Calculated properties

| formula | space group | system | theory | result |
|---|---|---|---|---|
| HgCuSTe | P-4m2 | - | MACE-MPA-0 (machine-learned potential) | Voigt–Reuss–Hill shear modulus 8.03 GPa; VRH-averaged elastic modulus E 22.79 GPa; C11 65.00 GPa; C12 30.26 GPa; C13 43.03 GPa; C33 58.95 GPa |
| HfMo3N4 | P-3m1 | +4.5% shear strain between [1-100] and [0001] | DFT-PBE | density of states within about 0.2 eV of the Fermi energy 0.368 states/eV per atom |